DFT results

Crystal  System  Theory  Remark  Zero-point correction to the forward barrier (with hydrogen) [eV]  Zero-point correction to the forward barrier (with deuterium) [eV]  Zero-point correction to the reverse barrier (with hydrogen) [eV]  Zero-point correction to the reverse barrier (with deuterium) [eV]  Zero-point correction to the reaction energy (with hydrogen) [eV]  Zero-point correction to the reaction energy (with deuterium) [eV]
Ge dangling bond back-bonded to two Ge and one O near the GeO2/Ge(001) interface  0.9 Å into the Ge from interface 1, total charge 0, reaction: Ge-F + H2O → Ge-OH + HF  r²SCAN  one path at one site in one model; only H's modes are counted, with one too many at the saddle; not checked against measurements  -0.081  -0.057  -0.055  -0.039  -0.025  -0.018